Computed values

Hole transport in VBa2O2F5 in P-1 was studied in r2SCAN with spin–orbit coupling (remark: The holes are so heavy that they may hop rather than move in bands, which the calculation assumes), where its Seebeck coefficient at 900 K and a carrier concentration of 1e+18 cm⁻³ equals 810 uV/K, its Seebeck coefficient at 900 K and a carrier concentration of 1e+19 cm⁻³ equals 612 uV/K, its Seebeck coefficient at 900 K and a carrier concentration of 1e+20 cm⁻³ equals 413 uV/K and its Seebeck coefficient at 900 K and a carrier concentration of 1e+21 cm⁻³ equals 213 uV/K.
Within r2SCAN with spin–orbit coupling, SnAlAgSe4 in I-4 is found to have an intrinsic electrical conductivity in the a direction divided by the relaxation time at 900 K of 0.00072 ×10¹⁸ per Ω m s and a σ_c/τ (undoped, 900 K) of 0.00043 ×10¹⁸ per Ω m s.
Within r2SCAN+rVV10, ytterbium dibromide in Pbca (T = 300 K) is found to have a wavenumber below which modes carry 50% of the heat in a polycrystal with 100 nm grains of 32 1/cm and a wavenumber below which modes carry 90% of the heat in a polycrystal with 100 nm grains of 98 1/cm.
Hole transport in NaCl-type terbium(III) nitride was studied in HSE06, where its maximum S²σ/τ at 600 K for abs(S) ≥ 100 μV/K equals 39 ×10¹⁰ W/(m K² s).